DFT results

Crystal; Symmetry; System; Method; Remark; Result
Zr2HfS3Se3; #8; -; r²SCAN+D3(BJ); doubtful; average electron effective mass 0.61 m_0
titanium molybdenum niobium sulfide (TiMo2NbS8); #44; neutral V_Mo, 24-atom cell; DFT-r2SCAN; -; largest local spin magnetic moment μ_spin 0.413 μ_B
ordered AlTa0.5Nb0.5O4; #8; N_O (site 8 of 8), 12.5% N; DFT-HSE06; -; "computed largest gap near EF 2.446 eV; computed highest occupied to lowest unoccupied eigenvalue gap 2.446 eV; net spin magnetization integrated over the cell 1 μ_B; largest local spin magnetic moment μ_spin 0.594 μ_B"
indium tin iodide (InSnI3); #148; neutral V_In, 30-atom cell, from the pure elements; DFT-r2SCAN; -; energy of formation 0.76 eV